DFT results

r2SCAN predicts that Tl3HSe2O8 [C2/m, monoclinic] has a valence-band separation Ev1 − Ev2 of 0.20 eV.